DFT results

1. H_i near the Si3N4/GaN interface, both polar faces of GaN, within GaN at 3.7 Å from interface 1, formed by its Ga face (0001) and Si3N4, bonding changes from 1 N at charge +1 to 2 Ga at charge -1: r²SCAN (remark: one site in one model; a metastable level in HSE06; the H stays a proton, with its electrons on the stack's own atoms; its depth differs with its charge; the same calculation in HSE06 missed its lab check) (0/-1) charge transition level above the VBM of GaN 1.84 eV
2. H interstitial defect near the SiO2–GaN(1-100) interface, 3.3 Å from interface 1 in a-SiO2, bonded to 1 O for q = +1 and to 1 Si for q = -1: r²SCAN (remark: one site in one model; one charge is only metastable; its depth differs with its charge; the same calculation in HSE06 missed its lab check) (+1/0) charge transition level above the VBM of GaN 4.16 eV, (+1/-1) charge transition level above the VBM of GaN 2.57 eV